Crystal  Space group  Functional  Remark  Alloy formation enthalpy from the I4/m parent compounds Nb4Mo and Nb4W [meV/atom]
WMoNb8  P-1  AM05  doubtful: it includes the strain energy of another functional's geometry  0.622